DFT results

## MgAl2O4 spinel (Fd-3m), Y on Mg's site
r2SCAN meta-GGA results
shortest Y–O separation, defect charge +1: 2.07 Å
distance of the Y atom from the lattice site, charge +1: 0.01 Å
shortest Y–O separation, defect charge 0: 2.10 Å
distance of the Y atom from the lattice site, charge 0: 0.04 Å

## rhombohedral perovskite LAO, yttrium on the aluminum site
DD-RSH-CAM results
shortest Y–O separation, defect charge +1: 2.10 Å
distance of the Y atom from the lattice site, charge +1: 0.05 Å
shortest Y–O separation, defect charge 0: 2.11 Å
distance of the Y atom from the lattice site, charge 0: 0.00 Å